Computed values

DFT (r2SCAN) run on wurtzite GaN doped with 41.7% Sc on the cation sites, (0001) film, -3% epitaxial strain, one Ga28Sc20N48 SQS supercell, single-domain state (remark: not checked against measurements) finished: piezoelectric stress coefficient e33 = 0.83 C m⁻², piezoelectric stress coefficient e31 = -0.63 C m⁻², piezoelectric stress coefficient e15 = -0.42 C m⁻², e31,eff of a substrate-clamped thin film = -1.01 C m⁻²
DFT (r2SCAN) run on wurtzite AlN with Hf on 6.25% of the cation sites and compensating vacancies on 2.08% of the cation sites, (0001) film at +1% biaxial strain, one quasi-random Al44Hf3N48 cell, single domain (remark: not checked against measurements) finished: piezoelectric stress coefficient e33 = 1.88 C m⁻², piezoelectric stress coefficient e31 = -0.50 C m⁻², piezoelectric stress coefficient e15 = -0.24 C m⁻², e31,eff of a substrate-clamped thin film = -1.17 C m⁻²
r2SCAN+rVV10 run on polar orthorhombic (Pca21) Hf0.5Zr0.5O2 with Y on 3.12% of the cation sites and H on 1.56% of the anion sites, stress-free, one quasi-random Zr16Hf15YO63H cell, single domain, axis 1 the long one and 3 along the polarization as counted from fluorite (remark: not checked against measurements) finished: piezoelectric stress coefficient e33 = -1.49 C m⁻², piezoelectric stress coefficient e31 = -1.52 C m⁻², piezoelectric stress coefficient e32 = -1.63 C m⁻², piezoelectric stress coefficient e15 = -0.22 C m⁻², piezoelectric stress coefficient e24 = 0.66 C m⁻²
r2SCAN+rVV10 run on w-GaN with Zn at 6.25% of the metal sites and charge-balancing vacancies at 2.08% of the N sites, zero pressure, one Ga45Zn3N47 SQS, single-domain state (remark: not checked against measurements) finished: piezoelectric stress coefficient e33 = 0.82 C m⁻², piezoelectric stress coefficient e31 = -0.42 C m⁻², piezoelectric stress coefficient e15 = -0.31 C m⁻², e31,eff of a substrate-clamped thin film = -0.63 C m⁻²
r2SCAN+rVV10 run on Te-alloyed polar Pca2₁ Hf0.5Zr0.5O2 with Te on 12.5% of cation sites, zero stress, single Hf14Zr14Te4O64 SQS, single domain, axis 1 ∥ long axis, axis 3 ∥ P (fluorite reference) (remark: not checked against measurements; functionals disagree widely) finished: piezoelectric stress coefficient e33 = -0.79 C m⁻²
DFT-LDA run on lanthanum-doped wurtzite AlN (8.33% of cation sites) with dopants filling consecutive basal planes in turn, unstrained single-domain Al44La4N48 supercell (remark: not checked against measurements) finished: piezoelectric stress coefficient e33 = 1.77 C m⁻², piezoelectric stress coefficient e31 = -0.61 C m⁻², piezoelectric stress coefficient e15 = -0.53 C m⁻², e31,eff of a substrate-clamped thin film = -1.25 C m⁻²
DFT-LDA run on wurtzite Ga0.75Sc0.25N doped with 8.33% Gd on the cation sites, zero pressure, one Ga32Sc12Gd4N48 SQS, single-domain state (remark: not checked against measurements) finished: piezoelectric stress coefficient e33 = 2.00 C m⁻², piezoelectric stress coefficient e31 = -0.58 C m⁻², piezoelectric stress coefficient e15 = -0.31 C m⁻², e31,eff of a substrate-clamped thin film = -1.68 C m⁻²
r2SCAN+rVV10 run on wz-AlN:B,Lu with 16.7% B and 16.7% Lu as percentages of all cation sites, zero pressure, one Al32B8Lu8N48 SQS, single-domain state (remark: not checked against measurements) finished: piezoelectric stress coefficient e33 = 1.63 C m⁻², piezoelectric stress coefficient e31 = -0.65 C m⁻², piezoelectric stress coefficient e15 = -0.23 C m⁻², e31,eff of a substrate-clamped thin film = -1.34 C m⁻²
hybrid DFT (HSE06) run on wurtzite BeO doped with 4.17% Zn on the cation sites, zero pressure, one Be46Zn2O48 SQS, single-domain state (remark: not checked against measurements) finished: piezoelectric stress coefficient e33 = 0.30 C m⁻², piezoelectric stress coefficient e31 = -0.19 C m⁻², piezoelectric stress coefficient e15 = -0.06 C m⁻², e31,eff of a substrate-clamped thin film = -0.25 C m⁻²
DFT (PBEsol) run on wurtzite Al0.83Sc0.17N doped with 12.5% Y on the cation sites, zero pressure, one Al34Sc8Y6N48 SQS, single-domain state (remark: not checked against measurements) finished: piezoelectric stress coefficient e33 = 2.41 C m⁻², piezoelectric stress coefficient e31 = -0.77 C m⁻², piezoelectric stress coefficient e15 = -0.32 C m⁻², e31,eff of a substrate-clamped thin film = -2.21 C m⁻²
DFT-LDA run on wz-GaN:Mg,Si with 4.17% Mg and 4.17% Si as percentages of all cation sites, zero pressure, one Ga44Mg2Si2N48 SQS, single-domain state (remark: not checked against measurements) finished: piezoelectric stress coefficient e33 = 0.85 C m⁻², piezoelectric stress coefficient e31 = -0.47 C m⁻², piezoelectric stress coefficient e15 = -0.33 C m⁻², e31,eff of a substrate-clamped thin film = -0.69 C m⁻²
DFT-LDA run on polar o-HfO2 co-doped on the cation sublattice with La (3.12%) and Nb (3.12%), zero stress, single Hf30LaNbO64 SQS, single domain, axis 1 ∥ long axis, axis 3 ∥ P (fluorite reference) (remark: not checked against measurements) finished: piezoelectric stress coefficient e33 = -1.57 C m⁻², piezoelectric stress coefficient e31 = -1.43 C m⁻², piezoelectric stress coefficient e32 = -1.39 C m⁻², piezoelectric stress coefficient e15 = -0.17 C m⁻², piezoelectric stress coefficient e24 = 0.75 C m⁻²